Calculated properties

## In2O3 (Ia-3) with Ti on 6.25% of the In sites (1.9×10²¹ cm⁻³), periodic array of neutral dopants, site beside 6 O, at the undoped r2SCAN lattice, site symmetry 2, no spin-orbit coupling
LAK on r²SCAN geometries results
remark: not checked against measurements; another form is close in energy, and other methods may prefer it
Fermi level relative to the conduction band minimum: 1.427 eV

## silicon (space group Fd-3m) substitutionally doped with antimony to 7.7×10²⁰ atoms/cm³ (1.56 atomic percent), neutral dopants in a periodic supercell, undoped r2SCAN lattice parameters, without SOC
HSE06 on r²SCAN geometries results
remark: not checked against measurements
Fermi level relative to the conduction band minimum: 0.238 eV

## R3m phase of InGaZnO₄ with aluminum impurities occupying 4% of the zinc lattice sites (4.9×10²⁰ per cm³), Ga and Zn on separate crystal planes, periodically arranged neutral dopants, cell fixed to the undoped r2SCAN one, spin-orbit interaction omitted
LAK on r²SCAN geometries results
remark: not checked against measurements
Fermi level relative to the conduction band minimum: 0.759 eV

## As-site-doped GaAs (F-43m) with 8.1×10²⁰ S atoms per cm³ (3.7% of that sublattice), neutral dopants in a periodic supercell, undoped r2SCAN lattice parameters, without SOC
LAK on r²SCAN geometries results
remark: not checked against measurements
EF relative to the CB edge (undoped host, rigid bands, equal number of added electrons): 0.620 eV
density of states at the Fermi energy for a rigid-band model of the pristine host with equal electron density: 5.5e+21 per eV per cm³

## InGaZnO4 (R3m) with Ge on 25% of the Zn sites (3.1×10²¹ cm⁻³), crystal with Ga and Zn in separate layers, periodic array of neutral dopants, at the undoped r2SCAN lattice, no spin-orbit coupling
HSE06 on r²SCAN geometries results
remark: not checked against measurements; the Fermi level is uncertain
Fermi level relative to the conduction band minimum: 2.881 eV

## In-site-doped InAs (F-43m) with 5.6×10²⁰ Si atoms per cm³ (3.12% of that sublattice), periodically repeated neutral impurity, at the pure host's r2SCAN+rVV10 lattice constants, SOC not included
HSE06 on r²SCAN geometries results
remark: not checked against measurements
EF relative to the CB edge (undoped host, rigid bands, equal number of added electrons): 1.359 eV
density of states at the Fermi energy for a rigid-band model of the pristine host with equal electron density: 3e+21 per eV per cm³

## ZnO (space group P63mc) doped with 1.2×10²¹ cm⁻³ Al (2.78% of the Zn sublattice), neutral dopants in a periodic supercell, undoped r2SCAN lattice parameters, without SOC
TASK on r²SCAN geometries results
remark: not checked against measurements
EF relative to the CB edge (undoped host, rigid bands, equal number of added electrons): 1.139 eV
density of states at the Fermi energy for a rigid-band model of the pristine host with equal electron density: 2e+21 per eV per cm³

## 3C-SiC (F-43m) with Bi on 1.56% of the Si sites (7.6×10²⁰ cm⁻³), periodic array of neutral dopants, at the undoped r2SCAN lattice, no spin-orbit coupling
TASK on r²SCAN geometries results
remark: not checked against measurements
Fermi level relative to the conduction band minimum: 0.441 eV